First-principles data

Q: What does PBEsol on HSE06 geometries give for a complex of an arsenic atom occupying a nitrogen lattice site and interstitial fluorine in wurtzite GaN (No. 186) (charge 0, spin 1/2, about Cs symmetry, nucleus: F with 3 Ga at 2.04 to 2.15 Å and 1 As at 2.15 Å, part of the defect, 2.15 Å from the atom with the most spin) (remark: this charge is never the stable one)?
A: The net spin on the atom (in its Voronoi cell) is 0.123 electrons.

Task: estimate the r²SCAN+rVV10 result for the reaction O-Zr(C5H5)(NMe2)2* + NH3 → O-Zr(NH2)(NMe2)2* + CpH (co-reactant's ligand exchange; following O-H* + ZrCp(NMe2)3 → O-Zr(C5H5)(NMe2)2* + HNMe2; the grafted Zr is bonded to one O of the surface) on α-cristobalite SiO2(101) with a single-silanol surface concentration of 4.9 × 10¹⁴ cm⁻² (periodic cell with a 1.63 nm² cross section).
Answer: length of the new Zr-N bond in the product 2.09 Å